Simulation summary

| compound | symmetry | system | functional | remark | result |
|---|---|---|---|---|---|
| gaseous SbH2(OEt) | - | name: ethoxodihydridoantimony | binary-encounter-Bethe (BEB) theory on Hartree-Fock orbitals with an ωB97M-V threshold | this method missed its lab check | maximum total electron ionization cross section σ_max 11.8 Å² |
| hydroxylated α-Al2O3(0001), with 15.3 bridging OH per nm² | - | band of the antisymmetric C-H stretch of CH3 bonded to C (mixed with the C-H stretch of CH2 bonded to two C; 2 modes per cell) at the reacting site after the step O-H* + Si(nPr)Cl3 → O-Si(nPr)Cl2* + HCl, 1.4 nm² cell | PBEsol | the product may have lower forms | mean bond distance of the stretching bonds 1.105 Å |
| gaseous Al3(C6H18PSi2)3H6 in the saturated vapor over solid Al3(C6H18PSi2)3H6 (C6H18PSi2 has SMILES C[Si](C)(C)[P-][Si](C)(C)C) | - | molecular crystal, space group P63 | r2SCAN+rVV10//rev-vdW-DF2 | the same calculation in rev-vdW-DF2 missed its lab check on differences between like compounds; melting and decomposition are ignored | vapour-phase mole fraction at the temperature where the vapour pressure reaches 1 Torr 1 |
| vanadium disilicide | P6222 | diffusion of interstitial O, direction of minimum diffusion coefficient: [001] | r2SCAN+rVV10 + harmonic transition-state theory on rescaled r2SCAN geometries and vibrations | not checked against measurements; a lower path may have been missed | log₁₀ D (D in m²/s) at 100 °C -16.8; log₁₀ D (D in m²/s) at 400 °C -12.2; log₁₀ D (D in m²/s) at 800 °C -10.1; Arrhenius activation energy Ea of diffusion at 400 °C 0.76 eV; log₁₀ of the diffusivity prefactor in m²/s at 400 °C -6.5 |
| reaction Rh(CH2CHCH2)(CO)2* → Rh(CO)2* + CH2CHCH2* on Si-terminated MnP-type RhSi(011) (axes b < a < c) precovered with 12.6 H per nm² | - | supercell area of 1.58 nm² | optB88-vdW//rev-vdW-DF2 | the same calculation in rev-vdW-DF2 missed its lab check on clean surfaces' barriers; the surface itself rearranges; the layer rearranges into a higher form than its reference, and a lower one may exist; only an estimate, as no saddle converged | transition-state energy relative to the gas-phase reactant -1.09 eV; ΔETS relative to the clean surface (gas-phase reference for both) 1.58 eV |
| rutile germania | - | Ga–As defect pair (Ga_Ge–As_Ge), charge 0, atom: O with 1 As at 1.80 Å, 1 Ge at 1.92 Å and 1 Ga at 1.97 Å, 1.8 Å from the defect | PBEsol ΔSCF on r2SCAN geometries | such values missed their lab check | ΔEB(O 1s) relative to the perfect crystal 0.04 eV |
| Ge(111) surface with each outermost Ge atom capped by one H atom | - | O atom (in ClMoO2; bonded to Mo; one of 2 alike) of the adsorbed product of the step Ge-H* + MoO2Cl2 → Ge-MoO2Cl* + HCl, adsorbed at a surface density of 0.80 × 10¹⁴ per cm² | HSE06 ΔSCF on r2SCAN+rVV10 geometries | not checked against measurements; the product may have lower forms; less sure, as electrons probably drifted into a level that the hole pulls down | O 1s core-electron binding energy shift (ΔCEBE) relative to O bound to Mo in an isolated MoO2Cl2 molecule -3.17 eV |
| short-circuited capacitor of tetragonal P4mm KNbO3(001) with Ir-terminated IrAl(001) electrodes | - | N = 16 cation planes, terminations NbO2 (bottom) and KO (top), IrAl electrodes, CsCl structure, in-plane lattice set by the film, sharp interfaces, single domain, P toward the top interface | TASK on r2SCAN+rVV10 geometries | the same calculation in HSE06 missed its lab check; the electrode is strained by up to 6.1%; sensitive to the k-mesh; carriers spilled into the film in r2SCAN+rVV10, so barriers and fields reflect a pinned band edge, not the interface | electron SBH at the interface on the tail side of the polarization vector 0.26 eV; electron Schottky barrier height with polarization pointing toward the interface -0.32 eV; EF − EV at the interface that the polarisation points away from 2.18 eV; Φp (P pointing toward the interface) 2.76 eV |
| HfO2/SiO2 on s-Si0.75Ge0.25(001) (pseudomorphic to Si) | - | Ge atom (bonded to 3 Si at 2.38 to 2.44 Å; 2.1 Å from the defect's centre; 3.1 Å into the Si0.75Ge0.25 from the Si0.75Ge0.25/SiO2 interface at the channel's upper face) at a Si vacancy (charge -2; 1.7 Å into the Si0.75Ge0.25 from the Si0.75Ge0.25/SiO2 interface at the channel's upper face) in a stack | HSE06 ΔSCF | atoms' shifts narrowly missed their lab check; one small model of the interface; the alloy is an ordered stand-in; atoms move off their sites | ΔEB(Ge 2p) with respect to the mean EB inside the Si0.75Ge0.25 without the defect -1.42 eV |
| tungsten interstitial in methylated silica glass (SiCOH) with two methyls per three silicon atoms | - | charge state 0, ground-state site in each structural model, averaged over models | DD-PBE0 on r2SCAN geometries | not checked against measurements; the glass is a bond-switching model; this method may prefer other sites | solution energy with a gas-phase W atom as reference -1.80 eV |
| reaction Ru(Me-amd)(CO)2* → Ru(CO)2* + Me-amd* on Al/Ru-terminated RuAl(110) | - | Me-amd: N,N'-dimethylacetamidinate | rev-vdW-DF2 | this method puts whole depositions too far uphill | reaction energy for separately adsorbed reactants and products 0.04 eV |
| bare (010) surface of NiSi (space group Pnma, b < a and b < c) | - | surface Si atom (bonded to 4 Ni, and to Cl and Nb of the adsorbate; 0.2 Å above the adsorbate-free surface's top heavy atom) beside reacted NbCl5 (split into Cl3Nb (on Ni and Si), Cl (on Si) and Cl (on Ni and Si)), adsorbed at a surface density of 0.89 × 10¹⁴ per cm² | PBEsol ΔSCF on r2SCAN+rVV10 geometries | its lab check passed, but had no case like this; the thin slab distorts; the surface is metastable, as it has a lower form; other products may be lower | Si 2p3/2 BE (vs. EF, one-point calibration to experiment) 99.70 eV; Si 2p3/2 chemical shift referenced to the substrate's own Si 2p3/2 line -0.06 eV |